| formula | symmetry | functional | result |
|---|---|---|---|
| BHSe | No. 12 | r2SCAN+rVV10 | mean Bader atomic volume of boron 5.4 Å^3; mean Bader atomic volume of hydrogen 10.6 Å^3; mean Bader atomic volume of selenium 28.1 Å^3 |
| Ti5Ga2Sb2 | No. 64 | r2SCAN | mean Bader atomic volume of titanium 12.0 Å^3; mean Bader atomic volume of gallium 21.5 Å^3; mean Bader atomic volume of antimony 30.4 Å^3 |
| Zr3Ti2TaN6 | No. 12 | r2SCAN | mean Bader atomic volume of zirconium 11.2 Å^3; mean Bader atomic volume of titanium 8.2 Å^3; mean Bader atomic volume of tantalum 10.9 Å^3; mean Bader atomic volume of nitrogen 11.8 Å^3 |
| PdV4S8 | No. 194 | r2SCAN | mean Bader atomic volume of palladium 15.2 Å^3; mean Bader atomic volume of vanadium 9.0 Å^3; mean Bader atomic volume of sulfur 20.6 Å^3 |
| CaPtAuAl2 | P4/nmm | r2SCAN | mean Bader atomic volume of calcium 13.9 Å^3; mean Bader atomic volume of platinum 37.9 Å^3; mean Bader atomic volume of gold 29.1 Å^3; mean Bader atomic volume of aluminum 8.2 Å^3 |
| Cs4TlCl6 | No. 148 | r2SCAN+rVV10 | mean Bader atomic volume of cesium 38.3 Å^3; mean Bader atomic volume of thallium 23.2 Å^3; mean Bader atomic volume of chlorine 35.0 Å^3 |
| Co2MnS4 | No. 74 | r2SCAN | mean Bader atomic volume of cobalt 10.9 Å^3; mean Bader atomic volume of manganese 9.3 Å^3; mean Bader atomic volume of sulfur 20.1 Å^3 |
| KSeO2Cl | No. 11 | r2SCAN | mean Bader atomic volume of potassium 21.5 Å^3; mean Bader atomic volume of selenium 17.6 Å^3; mean Bader atomic volume of chlorine 31.6 Å^3; mean Bader atomic volume of oxygen 19.7 Å^3 |
| Na4SrSi2Te6 | No. 5 | r2SCAN+rVV10 | mean Bader atomic volume of sodium 10.4 Å^3; mean Bader atomic volume of strontium 20.8 Å^3; mean Bader atomic volume of silicon 16.0 Å^3; mean Bader atomic volume of tellurium 51.5 Å^3 |
| V2Co9Pd | No. 123 | r2SCAN | mean Bader atomic volume of vanadium 9.3 Å^3; mean Bader atomic volume of cobalt 11.5 Å^3; mean Bader atomic volume of palladium 14.9 Å^3 |
| Zr2Pd2Zn | No. 127 | r2SCAN | mean Bader atomic volume of zirconium 14.5 Å^3; mean Bader atomic volume of palladium 22.1 Å^3; mean Bader atomic volume of zinc 19.0 Å^3 |
| Pd16S7 | No. 217 | r2SCAN | mean Bader atomic volume of palladium 15.8 Å^3; mean Bader atomic volume of sulfur 15.8 Å^3 |
| ordered CdTe0.2Se0.8 | No. 156 | r2SCAN+rVV10 | mean Bader atomic volume of cadmium 22.6 Å^3; mean Bader atomic volume of tellurium 41.7 Å^3; mean Bader atomic volume of selenium 35.3 Å^3 |
| Rb2K2OsO4 | No. 12 | r2SCAN | mean Bader atomic volume of rubidium 26.1 Å^3; mean Bader atomic volume of potassium 20.3 Å^3; mean Bader atomic volume of osmium 20.4 Å^3; mean Bader atomic volume of oxygen 16.9 Å^3 |
| CaTa4N6 | No. 63 | r2SCAN | mean Bader atomic volume of calcium 11.0 Å^3; mean Bader atomic volume of tantalum 10.5 Å^3; mean Bader atomic volume of nitrogen 12.1 Å^3 |
| LaScPd2 | No. 123 | r2SCAN | mean Bader atomic volume of lanthanum 22.2 Å^3; mean Bader atomic volume of scandium 11.0 Å^3; mean Bader atomic volume of palladium 25.3 Å^3 |
| Tl3SrNi2F9 | No. 164 | r2SCAN+U | mean Bader atomic volume of thallium 26.8 Å^3; mean Bader atomic volume of strontium 16.1 Å^3; mean Bader atomic volume of nickel 8.7 Å^3; mean Bader atomic volume of fluorine 13.6 Å^3 |
| Li2Sn3(P2O7)2 | No. 2 | r2SCAN | mean Bader atomic volume of lithium 3.4 Å^3; mean Bader atomic volume of tin 22.3 Å^3; mean Bader atomic volume of phosphorus 2.9 Å^3; mean Bader atomic volume of oxygen 16.6 Å^3 |
| CrAu8Al2 | C2/m | r2SCAN | mean Bader atomic volume of chromium 11.6 Å^3; mean Bader atomic volume of gold 20.0 Å^3; mean Bader atomic volume of aluminum 6.6 Å^3 |
| LiZnGe | No. 187 | r2SCAN | mean Bader atomic volume of lithium 3.6 Å^3; mean Bader atomic volume of zinc 18.3 Å^3; mean Bader atomic volume of germanium 26.3 Å^3 |
| Sc5Ti | No. 65 | r2SCAN | mean Bader atomic volume of scandium 20.3 Å^3; mean Bader atomic volume of titanium 39.2 Å^3 |
| Rb2PdPu3O12 | R-3 | r2SCAN+U | mean Bader atomic volume of rubidium 31.4 Å^3; mean Bader atomic volume of palladium 10.9 Å^3; mean Bader atomic volume of plutonium 14.2 Å^3; mean Bader atomic volume of oxygen 16.2 Å^3 |
| vanadium sesquisulfide | No. 2 | r2SCAN | mean Bader atomic volume of vanadium 9.4 Å^3; mean Bader atomic volume of sulfur 22.4 Å^3 |
| KSr2YBr8 | No. 10 | r2SCAN+rVV10 | mean Bader atomic volume of potassium 21.3 Å^3; mean Bader atomic volume of strontium 19.9 Å^3; mean Bader atomic volume of yttrium 14.9 Å^3; mean Bader atomic volume of bromine 43.5 Å^3 |
| Sr2LaSe3 | P-3m1 | r2SCAN+rVV10 | mean Bader atomic volume of strontium 19.3 Å^3; mean Bader atomic volume of lanthanum 23.9 Å^3; mean Bader atomic volume of selenium 38.0 Å^3 |
| KPbAcCl6 | P42nm | r2SCAN+rVV10 | mean Bader atomic volume of potassium 21.0 Å^3; mean Bader atomic volume of lead 24.6 Å^3; mean Bader atomic volume of actinium 25.1 Å^3; mean Bader atomic volume of chlorine 37.8 Å^3 |
| Sc2InIrO8 | Cmmm | r2SCAN | mean Bader atomic volume of scandium 8.5 Å^3; mean Bader atomic volume of indium 12.0 Å^3; mean Bader atomic volume of iridium 10.0 Å^3; mean Bader atomic volume of oxygen 13.2 Å^3 |
| Ba3In2Si4 | No. 12 | r2SCAN | mean Bader atomic volume of barium 28.2 Å^3; mean Bader atomic volume of indium 25.0 Å^3; mean Bader atomic volume of silicon 29.7 Å^3 |
| Ba2GaSe4 | P21/m | r2SCAN+rVV10 | mean Bader atomic volume of barium 26.9 Å^3; mean Bader atomic volume of gallium 14.0 Å^3; mean Bader atomic volume of selenium 35.1 Å^3 |
| Rb2Ag2ThTe4 | No. 12 | r2SCAN+rVV10 | mean Bader atomic volume of rubidium 29.1 Å^3; mean Bader atomic volume of silver 22.4 Å^3; mean Bader atomic volume of thorium 23.7 Å^3; mean Bader atomic volume of tellurium 44.4 Å^3 |
| D03-ordered triiron aluminide | - | r2SCAN | mean Bader atomic volume of iron 13.7 Å^3; mean Bader atomic volume of aluminum 7.3 Å^3 |
| Rb2TeI4 | I4/mmm | r2SCAN+rVV10 | mean Bader atomic volume of rubidium 29.6 Å^3; mean Bader atomic volume of tellurium 40.1 Å^3; mean Bader atomic volume of iodine 52.3 Å^3 |